Calculated properties

zinc-blende SiC, N-vacancy pair (N_Si–V_Si), at the global minimum of its migration energy profile | DFT-PBEsol (remark: a rival form or path lies close; not checked against measurements) | relaxation volume of the defect with charge -1, electron chemical potential at the VBM -10.6 Å3 | relaxation volume (charge state -1, electron reservoir at the CBM) -10.0 Å3
ferroelectric orthorhombic HfO2, In at an interstitial site, at the global minimum of its migration energy profile | DFT-PBEsol (remark: depends on the cell's size; not checked against measurements) | relaxation volume of the defect with charge +3, electron chemical potential at the VBM 22.9 Å3 | relaxation volume (charge state +3, electron reservoir at the CBM) 28.4 Å3